Calculated properties

an adatom of Ni on the S face of free-standing Janus 2H-MoSSe monolayer was studied in HSE06 (remark: such sites, shapes and spins missed their lab check), where its h_Ni above the outer atomic plane (q = 0) equals 0.96 Å and its Q_B(Ni) at q = 0 equals 0.32 e.